compound & system & method & remark & result \\
\hline
non-crystalline InGaZnO$_{4}$ & In atom (bonded to 5 O; to 6 O without the defect; 2.25 Å from the defect) at an O vacancy (charge +2; the missing O was bonded to 3 In and 1 Ga; nearest metals Ga at 2.1 Å, In at 2.3 Å, In at 2.4 Å, In at 2.5 Å and Zn at 3.1 Å) & r²SCAN & not checked against measurements; a learned potential made the glass; includes a lasting rearrangement of the glass; without the cell's charged background, about 0.2 eV higher per unit of positive charge; with the core hole its sign may differ & initial-state chemical shift of the In 1s binding energy from its mean in the defect-free film 0.10 eV; initial-state indium 1s core-electron binding energy minus that of the same atom without the defect 0.15 eV \\
Si & substitutional As impurity paired with a native Si interstitial, defect charge +1, near-Cs geometry, strictly C1 & HSE06 at r2SCAN's lattice & the structure may be metastable in r2SCAN; further local modes may be missing & d$_{min}$(Si–Si) at the defect (cell of 64 lattice sites, single k-point) 2.305 Å \\
a-InGaZnO (In:Ga:Zn = 1:1:2) & O atom (neighbours Zn at 1.88 Å (which has 3 O), Zn at 2.02 Å (4 O), In at 2.18 Å (5 O), Zn at 2.19 Å (4 O); 2.6 Å from the defect) at an O vacancy (charge +1; the missing O was bonded to 2 In and 2 Zn; nearest metals In at 2.0 Å, Zn at 2.0 Å, In at 2.5 Å, Zn at 2.6 Å and Zn at 3.5 Å) & LAK on r2SCAN geometries & not checked against measurements; a learned potential made the glass; this form is never the stable one in HSE06 & isotropic hyperfine interaction constant of the ¹⁷O nucleus -24.3 MHz; smallest-magnitude principal value of the ¹⁷O hyperfine tensor -16.7 MHz; intermediate-magnitude ¹⁷O A-tensor principal component -16.8 MHz; principal ¹⁷O HFCC (largest in magnitude) -39.5 MHz \\
the gas-phase ion-pair formation e⁻ + PdO → Pd⁺ + O⁻ + e⁻ & - & CCSD(T)//ωB97X-D3(BJ) & not checked against measurements; includes a large, rough spin-orbit shift & thermochemical onset at 0 K 9.15 eV \\
reaction H$_{2}$O* + F* → HF* + OH* on the Mo(111) surface & - & optB88-vdW//rev-vdW-DF2 & the same calculation in rev-vdW-DF2 missed its lab check; a lower minimum lies just before the saddle & E$_{act}$ vs. separately adsorbed reactants 0.57 eV \\
gas-phase reaction PbH3 → PbH2 + H & - & a collision-limit estimate on ωB97M(2)//PBE0-D3(BJ) & not checked against measurements & log10 k$_{∞}$ (s⁻¹), upper bound, 200 °C 1.1; log10 k$_{∞}$ (s⁻¹), upper bound, 300 °C 3.7; log10 k$_{∞}$ (s⁻¹), upper bound, 400 °C 5.6 \\
the gas-phase protolysis NbI5 + HCOOH → Nb(HCOO)I4 + HI & - & transition-state theory with Eckart tunneling on ωB97M-V//ωB97X-D3(BJ) & this method missed its lab check on rates; overstated, as the saddle lies below the reactants; another path may be far faster & log10 rate constant (cm3 molecule-1 s-1, 100 °C, high-P limit) -13.1; log10 rate constant (cm3 molecule-1 s-1, 200 °C, high-P limit) -13.4; log10 rate constant (cm3 molecule-1 s-1, 300 °C, high-P limit) -13.5; log10 rate constant (cm3 molecule-1 s-1, 400 °C, high-P limit) -13.5 \\
W at the (10-12)[1-210] symmetric tilt grain boundary in hcp Ru & substituting for Ru, 1.46 solute atoms per nm² & r²SCAN & - & closest W-Ru approach 2.59 Å; Q$_{Bader}$ of solute W 0.88 e; Δδ$_{n}$ (normal expansion, relative to clean GB) 0.01 Å \\
orthorhombic Hf0.5Zr0.5O2(100) on amorphous SiO2 & Hf atom (bonded to 7 O at 1.94 to 2.53 Å and 1 H at 2.01 Å; bonded to the added H; 1.5 Å into the orthorhombic Hf0.5Zr0.5O2 from the interface) at interstitial H (charge -1; 3.4 Å into the orthorhombic Hf0.5Zr0.5O2 from the interface) in a stack & PBEsol ΔSCF on HSE06 geometries & atoms' shifts narrowly missed their lab check; one small model of the interface; the alloy is an ordered stand-in; the frozen core made Hf's shifts 21% too large in test molecules & Hf 4f CLS vs. the same atom with the defect absent -0.45 eV; initial-state contribution to the Hf 4f core-level shift relative to the same atom without the defect -0.31 eV; final-state component of the Hf 4f CLS vs. the same atom in the defect-free cell -0.14 eV \\
Si0.5Ge0.5(100)-(2×1), with one H on each dimer atom, then modified (added HF: 1.6 per nm²) & recoil ejection of SiF2 from the surface, kick along the outward normal to the group SiF2 as a whole, which has 1 Si-Si and 1 Si-Ge bonds to the surface and whose Si lies 1.45 Å below the highest atom, 1.22 nm² cell at 0 K & r2SCAN molecular dynamics & not checked against measurements; the threshold for a recoil of one of its atoms alone could be quite different & threshold recoil energy 4.78 eV; recoil-threshold to frozen-atom-removal energy ratio 1.37 \\
a 2-atom Ir cluster on bare MgO(100) & lowest form found, unreacted with the surface & rev-vdW-DF2 & the same calculation in r2SCAN+rVV10 missed its lab check & E$_{b}$/n relative to isolated adatoms (positive = attractive) 1.30 eV; ΔE for detaching one adatom to infinite separation on the surface 2.59 eV; E$_{form}$ per atom (vs. bulk metal) 4.23 eV; per-atom atomization energy of the supported cluster, to free atoms and the bare surface 3.48 eV \\
gas-phase formation of GeH₃Cl and AlHCl₂ from GeH₄ and AlCl₃ via ligand exchange & - & CCSD(T)//ωB97X-D3(BJ) & not checked against measurements; its basis overbinds saddles with such heavy atoms, so the barrier is probably too low & activation enthalpy at 298 K relative to the separated reactants on the singlet surface 86.7 kJ mol⁻¹ \\